Within HSE06-D3(BJ)//r2SCAN+rVV10, the etch step CF3I(g) → CF3 (on 1 Ge) + I (on 1 Ge) (CF3I breaking its C-I bond) on bare Ge(111), with adatoms and rest atoms (2×2) (1.66 nm² cell) (remark: not checked against measurements) is found to have an E_ads of the reactant (negative if bound) of -0.50 eV and an energy of the product state with respect to the non-interacting reactants of -2.27 eV. The reaction NH3 → NH2* + H* (dissociative adsorption) on bare Pt(111) facet (1.07 nm² supercell) was studied in RPBE//r2SCAN+rVV10 (remark: r2SCAN+rVV10 missed its lab check on barriers; its electronic state is in doubt), where its surface reaction barrier from the adsorbed reactant, E_act equals 1.38 eV, its transition-state energy relative to the separated reactants equals 0.80 eV and its activation energy for the back reaction equals 0.15 eV.